Simulation summary

Tl3Ce2SnS6 (C2/m, no. 12) / r²SCAN+rVV10 / absolute value of the spin moment μS at the Ce site (SOC included): 0.55 μ_B
BiZnF6 (R-3) / r²SCAN / Bi 6s projected DOS at the Fermi level (states/eV per Bi atom): 0.68 / Bi 6p projected DOS at the Fermi level (states/eV per Bi atom): 0.008 / Zn 3d projected DOS at the Fermi level (states/eV per Zn atom): 0.10 / F 2p projected DOS at the Fermi level (states/eV per F atom): 0.22
Au2InGeTe4 (I-4, no. 82) / r²SCAN+rVV10 / real permittivity ε′ at 633 nm: 11 / imaginary dielectric function ε2(633 nm): 12
Ir5Ga2Si (Pbam) / r²SCAN / E_f: -0.42 eV per atom